Simulation summary

Q: What does DFT (PBEsol) give for tetragonal Ta3Cr (P4/mmm)?
A: The bulk modulus is 216 GPa.

Task: estimate the DFT (PBEsol) result for cubic Nb3Rh (Pm-3n).
Answer: bulk modulus 220 GPa

Q: What does PET-MAD-S 1.6 (machine-learned potential) give for rhombohedral LaAuGa2 (R-3m)?
A: The bulk modulus is 78 GPa.

Q: What does DFT (PBEsol) give for trigonal Zn3S2Te (P3m1)?
A: The bulk modulus is 66 GPa.

Q: What does DFT (PBEsol) give for tetragonal ordered Ga0.8Al0.2N (I-4)?
A: The bulk modulus is 191 GPa.

Q: What does PET-MAD-S 1.6 (machine-learned potential) give for Mg2Zn3S2Te3 (R3m)?
A: The bulk modulus is 49 GPa.

Q: What does MACE-MPA-0 (machine-learned potential) give for rhombohedral ordered InP0.2Sb0.8 (R3m)?
A: The bulk modulus is 44 GPa.

Q: What does MACE-MPA-0 (machine-learned potential) give for monoclinic MnPdNi10 (C2/m)?
A: The bulk modulus is 196 GPa.

Q: What does PET-MAD-S 1.6 (machine-learned potential) give for orthorhombic Zr3HfCN3 (Amm2)?
A: The bulk modulus is 216 GPa.

Task: estimate the vdW-DF3-opt2 result for trigonal LaAuCdSb2 (P3m1).
Answer: bulk modulus 53 GPa

Task: estimate the PET-OMat-S (machine-learned potential) result for CaHfAu2 (P4/mmm).
Answer: bulk modulus 73 GPa

Task: estimate the DFT (PBEsol) result for orthorhombic ordered SrS0.25Se0.75 (Pmmm).
Answer: bulk modulus 47 GPa

Q: What does rVV10 give for trigonal Hf2TiS2Se4 (P3m1)?
A: The bulk modulus is 37 GPa.

Q: What does AFQMC give for Al4PN3 (Pm-3m)?
A: The bulk modulus is 198 GPa.

Q: What does PET-OMat-S (machine-learned potential) give for hexagonal NbIrGa (P-62m)?
A: The bulk modulus is 198 GPa.

Task: estimate the DFT (PBEsol) result for HgSnCl6 (R-3).
Answer: bulk modulus 23 GPa

Q: What does SevenNet-l3i5 (machine-learned potential) give for tetragonal ordered Hf2Ni2Al0.5Ga0.5Sb (I-4)?
A: The bulk modulus is 137 GPa.

Q: What does HISS give for Rb5NaSOTe (P4mm)?
A: The bulk modulus is 15 GPa.

Q: What does DFT (PBEsol) give for Mg2Ni3PdAl2 (I4mm)?
A: The bulk modulus is 122 GPa.

Task: estimate the DFT (PBEsol) result for tetragonal YPt3P (P4mm).
Answer: bulk modulus 190 GPa

Q: What does DFT (PBEsol) give for cubic ZrPt4Sn (F-43m)?
A: The bulk modulus is 211 GPa.

Task: estimate the SevenNet-0 (machine-learned potential) result for orthorhombic CsLuInF7 (Amm2).
Answer: bulk modulus 72 GPa

Task: estimate the PET-MAD-S 1.6 (machine-learned potential) result for orthorhombic ordered Sr0.75Ca0.25O (Cmmm).
Answer: bulk modulus 93 GPa

Q: What does PET-MAD-S 1.6 (machine-learned potential) give for tetragonal La2InCd (P4/mmm)?
A: The bulk modulus is 45 GPa.

Q: What does HSEsol give for monoclinic LiLa2RuO6 (C2/m) (remark: not the ground state)?
A: The bulk modulus is 124 GPa.

Task: estimate the PET-OMat-S (machine-learned potential) result for tetragonal ordered Mg0.5Zn0.5Hf1.5Zr0.5 (I4/mmm).
Answer: bulk modulus 70 GPa

Q: What does DFT (PBEsol) give for monoclinic ZnCdInPN4 (Pc)?
A: The bulk modulus is 164 GPa.

Task: estimate the DFT (PBEsol) result for hexagonal YTaN2 (P6_3/mmc).
Answer: bulk modulus 264 GPa

Task: estimate the PET-OMat-S (machine-learned potential) result for CaCuMnGe2 (I-4m2).
Answer: bulk modulus 70 GPa

Task: estimate the PET-OMAD-S (machine-learned potential) result for GaAl2P3 (C2221).
Answer: bulk modulus 81 GPa

Q: What does MACE-MPA-0 (machine-learned potential) give for hexagonal ZrCuGe (P-62m)?
A: The bulk modulus is 128 GPa.

Task: estimate the PET-MAD-S 1.6 (machine-learned potential) result for trigonal Sn2SiGe3 (P3m1).
Answer: bulk modulus 57 GPa